Calculated properties

Q: What does DD-PBE0 on HSE06 geometries give for a N-on-Ga antisite defect (N_Ga) in wurtzite GaN in P6₃mc, #186 (charge +1, spin 1/2, about C3v symmetry, nucleus: Ga with 4 N at 1.93 to 1.94 Å, 4.9 Å from the atom with the most spin) (remark: rough, as it's sensitive to the k-mesh; the isotropic part lacks core polarization)?
A: The isotropic ⁶⁹Ga hyperfine coupling a is 7.53 MHz and the axial ⁶⁹Ga hyperfine coupling b (A∥ = a + 2b) is 0.73 MHz.